NaGdTiO4 (space group P4/nmm) by r2SCAN meta-GGA => me* 0.92 m_0
NdSbO₄ (space group P2₁/c) by r2SCAN meta-GGA => bulk modulus B 157 GPa
K2ZrH6 (space group Ama2) by r2SCAN meta-GGA => band gap pressure coefficient -15.1 meV/GPa, calculated change in band gap per unit volumetric strain 0.52 eV, calculated direct-gap volume deformation potential aV 0.68 eV, bulk modulus of elasticity 34.3 GPa
Ba₄AsO (space group Cm) by r²SCAN+rVV10 => elastic stiffness constant C44 9.3 GPa, elastic stiffness constant C55 6.8 GPa, elastic stiffness constant C66 6.9 GPa, elastic stiffness constant C15 1.9 GPa, elastic stiffness constant C25 -0.8 GPa, elastic stiffness constant C35 1.4 GPa
Ag₂RuLa₈N (space group P-1) by r2SCAN meta-GGA => calculated bandgap energy 0.00 eV
La2Pt3Ge4Si (space group P-4m2) by r2SCAN meta-GGA => ε′(633 nm) -1.8, Im(ε) at 633 nm 20
Ru₂MgSi₂ (space group P4/mbm) by r2SCAN meta-GGA => Ru 4d orbital occupancy per atom 7.7, band center ε_4d − EF of occupied Ru states -3.01 eV, Si 3p orbital occupancy per atom 2.8, band center ε_3p − EF of occupied Si states -4.79 eV
VAgO₃ (space group Cmcm) by r²SCAN + SOC => valence-band spin-splitting energy 0.00 meV, α (VB spin splitting) 0.00 eV Å, spin splitting ΔCB 0.00 meV, SOC-induced spin-splitting parameter α (conduction band) 0.00 eV Å